{"formula": "Ba2Pd3In", "sg": "R-3m", "xc": "r2SCAN+SOC", "density of electronic states g(E) within roughly 0.4 eV on either side of the Fermi level [states/eV per atom]": 0.574}
{"formula": "Y8As3Te4S", "sg": "R-3m", "xc": "DFT-LDA", "density of electronic states g(E) within roughly 0.4 eV on either side of the Fermi level [states/eV per atom]": 0.383}
{"formula": "Nb2VCN2", "sg": "Pm", "xc": "DFT (PBEsol)", "density of electronic states g(E) within roughly 0.4 eV on either side of the Fermi level [states/eV per atom]": 0.492}
{"formula": "Ni4AuIn", "sg": "F-43m", "case": "neutral Ni vacancy, 24-atom cell", "xc": "AM05", "density of electronic states g(E) within roughly 0.4 eV on either side of the Fermi level [states/eV per atom]": 1.089, "maximum spin magnetic moment on a single atom [μB]": 0.211}
{"formula": "Ti2HfCN2", "sg": "P-3m1", "case": "Zr substituting for Hf, 12.5% Zr doping", "xc": "HSE06 hybrid DFT", "density of electronic states g(E) within roughly 0.4 eV on either side of the Fermi level [states/eV per atom]": 0.266}
{"formula": "Ba2Mg6Ge3", "sg": "P31m", "xc": "PBEsol+D3", "density of electronic states g(E) within roughly 0.4 eV on either side of the Fermi level [states/eV per atom]": 0.393}
{"formula": "TiCu6Al6", "sg": "C2/m", "case": "neutral Cu-on-Al antisite (site 1 of 3), 26-atom cell", "xc": "r2SCAN meta-GGA", "density of electronic states g(E) within roughly 0.4 eV on either side of the Fermi level [states/eV per atom]": 0.340}
{"formula": "HfRuCoAl", "sg": "F-43m", "case": "Sn substituting for Al, substituted fraction x = 1/8", "xc": "HSE06 hybrid DFT", "density of electronic states g(E) within roughly 0.4 eV on either side of the Fermi level [states/eV per atom]": 0.288}
{"formula": "HfPdIn2", "sg": "P4/mmm", "case": "neutral Hf interstitial, 32-atom simulation cell", "xc": "DFT (PBEsol)", "density of electronic states g(E) within roughly 0.4 eV on either side of the Fermi level [states/eV per atom]": 0.474}
{"formula": "ZnAl", "sg": "P4/nmm", "case": "neutral O interstitial, 32-atom cell", "xc": "r2SCAN+rVV10", "remark": "doubtful", "density of electronic states g(E) within roughly 0.4 eV on either side of the Fermi level [states/eV per atom]": 0.305}
{"formula": "La3RuTe2", "sg": "I4/mmm", "case": "Ba substituting for La (6-fold site), substituted fraction x = 1/15", "xc": "MS-PBEl", "density of electronic states g(E) within roughly 0.4 eV on either side of the Fermi level [states/eV per atom]": 0.489}
{"formula": "La6IrCo", "sg": "R-3", "case": "Ru substituting for Co, 1 in 4", "xc": "DFT (PBEsol)", "density of electronic states g(E) within roughly 0.4 eV on either side of the Fermi level [states/eV per atom]": 1.114}
{"formula": "TaMo11Ir4", "sg": "Immm", "case": "close dopant pair", "xc": "HSE06 hybrid DFT", "density of electronic states g(E) within roughly 0.4 eV on either side of the Fermi level [states/eV per atom]": 0.833}
{"formula": "ordered W0.5Mo0.5", "sg": "P4/nmm", "xc": "DFT (PBEsol)", "density of electronic states g(E) within roughly 0.4 eV on either side of the Fermi level [states/eV per atom]": 0.583}
{"formula": "PuCoAl", "sg": "P-62m", "case": "W substituting for Pu, 1 in 9", "xc": "DFT (PBEsol)", "remark": "doubtful", "density of electronic states g(E) within roughly 0.4 eV on either side of the Fermi level [states/eV per atom]": 1.895, "spin polarization near the Fermi level [%]": 62.76, "net μ_spin per cell [μB]": 35.08, "maximum spin magnetic moment on a single atom [μB]": 4.527}
{"formula": "Ta9VMo6", "sg": "P4mm", "case": "middle pair", "xc": "DFT (PBEsol)", "density of electronic states g(E) within roughly 0.4 eV on either side of the Fermi level [states/eV per atom]": 0.893, "pair interaction energy E_int (negative values indicate attraction) [eV]": -0.028}
{"formula": "SrPdAuSi2", "sg": "I-4m2", "case": "In substituting for Si, 1 in 10", "xc": "r2SCAN meta-GGA", "density of electronic states g(E) within roughly 0.4 eV on either side of the Fermi level [states/eV per atom]": 0.403}
{"formula": "LaYNi4Ga2", "sg": "P-6m2", "case": "Co substituting for Ni (next to 3 Ga, 1 La, 3 Ni and 3 Y), 1 in 16", "xc": "r2SCAN meta-GGA", "density of electronic states g(E) within roughly 0.4 eV on either side of the Fermi level [states/eV per atom]": 0.634}
{"formula": "MgZrPdCu", "sg": "F-43m", "case": "neutral antisite Pd on the Mg sublattice, 32-atom simulation cell", "xc": "r2SCAN+SOC", "density of electronic states g(E) within roughly 0.4 eV on either side of the Fermi level [states/eV per atom]": 0.653}
{"formula": "Mo4AlGeC2", "sg": "P-6m2", "case": "neutral vacant Mo site (site 1 of 2), 32-atom simulation cell", "xc": "r2SCAN meta-GGA", "density of electronic states g(E) within roughly 0.4 eV on either side of the Fermi level [states/eV per atom]": 0.519}
{"formula": "Ir3Ni", "sg": "Fmmm", "xc": "optB88-vdW", "density of electronic states g(E) within roughly 0.4 eV on either side of the Fermi level [states/eV per atom]": 1.216}
{"formula": "NbV2", "sg": "Fd-3m", "case": "neutral H interstitial defect, 24-atom simulation cell", "xc": "rev-vdW-DF2", "density of electronic states g(E) within roughly 0.4 eV on either side of the Fermi level [states/eV per atom]": 1.152}
{"formula": "Zr8Al2C3N3", "sg": "P-3m1", "case": "neutral vacant Al site, 48-atom simulation cell", "xc": "vdW-DF-C09", "density of electronic states g(E) within roughly 0.4 eV on either side of the Fermi level [states/eV per atom]": 0.358}
{"formula": "Ti5Pd", "sg": "Cmmm", "xc": "DFT-LDA", "density of electronic states g(E) within roughly 0.4 eV on either side of the Fermi level [states/eV per atom]": 1.499}
{"formula": "LaAu3As2", "sg": "P-1", "xc": "HSE06 hybrid DFT", "density of electronic states g(E) within roughly 0.4 eV on either side of the Fermi level [states/eV per atom]": 0.114}
{"formula": "PdPt5NiSn", "sg": "Pmmm", "xc": "SOGGA", "remark": "doubtful: the average over energy may be far from the value at the Fermi level itself, and can even change the other way", "density of electronic states g(E) within roughly 0.4 eV on either side of the Fermi level [states/eV per atom]": 1.204}
{"formula": "Co5Pd3", "sg": "R3m", "xc": "r2SCAN meta-GGA", "density of electronic states g(E) within roughly 0.4 eV on either side of the Fermi level [states/eV per atom]": 0.898, "spin polarization near the Fermi level [%]": -66.92, "maximum spin magnetic moment on a single atom [μB]": 2.103}
{"formula": "Ti3WRu4", "sg": "R-3m", "xc": "optB88-vdW", "density of electronic states g(E) within roughly 0.4 eV on either side of the Fermi level [states/eV per atom]": 1.157}
{"formula": "Mn", "sg": "Cmcm", "xc": "HSE06 hybrid DFT", "density of electronic states g(E) within roughly 0.4 eV on either side of the Fermi level [states/eV per atom]": 0.827}
{"formula": "Ca2AuCuP2", "sg": "P-6m2", "case": "neutral antisite Au on the Ca sublattice, 24-atom simulation cell", "xc": "OFR2", "remark": "doubtful: the average over energy may be far from the value at the Fermi level itself, and can even change the other way", "density of electronic states g(E) within roughly 0.4 eV on either side of the Fermi level [states/eV per atom]": 0.121}
{"formula": "Ti2NbSn", "sg": "P4_2/mmc", "case": "Zr substituting for Nb, substituted fraction x = 1/8", "xc": "DFT (PBEsol)", "density of electronic states g(E) within roughly 0.4 eV on either side of the Fermi level [states/eV per atom]": 1.387}
{"formula": "Ba2Pt6GaGe", "sg": "R-3m", "case": "neutral antisite Ge on the Pt sublattice, 30-atom simulation cell", "xc": "r2SCAN meta-GGA", "density of electronic states g(E) within roughly 0.4 eV on either side of the Fermi level [states/eV per atom]": 0.371}